Calculated properties

Crystal	Symmetry	System	Method	Result
CdOHCl	P6$_{3}$mc, hexagonal	hole carriers	HSE06 + SOC	thermopower at 600 K for a doping level of 1e+18 cm⁻³ 840 μV/K; thermopower at 600 K for a doping level of 1e+19 cm⁻³ 642 μV/K; thermopower at 600 K for a doping level of 1e+20 cm⁻³ 443 μV/K; thermopower at 600 K for a doping level of 1e+21 cm⁻³ 245 μV/K
columbite-type V$_{2}$MgO$_{6}$	-	hole carriers	r2SCAN + SOC	thermopower at 600 K for a doping level of 1e+18 cm⁻³ 760 μV/K; thermopower at 600 K for a doping level of 1e+19 cm⁻³ 562 μV/K; thermopower at 600 K for a doping level of 1e+20 cm⁻³ 365 μV/K; thermopower at 600 K for a doping level of 1e+21 cm⁻³ 177 μV/K
LiHgPO4	P-42_1m	conduction-band electrons	r2SCAN + SOC	thermopower at 600 K for a doping level of 1e+18 cm⁻³ -480 μV/K; thermopower at 600 K for a doping level of 1e+19 cm⁻³ -286 μV/K; thermopower at 600 K for a doping level of 1e+20 cm⁻³ -116 μV/K
BaAsSe$_{2}$	C2, monoclinic	electron carriers	r2SCAN + SOC	thermopower at 600 K for a doping level of 1e+18 cm⁻³ -560 μV/K; thermopower at 600 K for a doping level of 1e+19 cm⁻³ -363 μV/K; thermopower at 600 K for a doping level of 1e+20 cm⁻³ -180 μV/K; thermopower at 600 K for a doping level of 1e+21 cm⁻³ -61 μV/K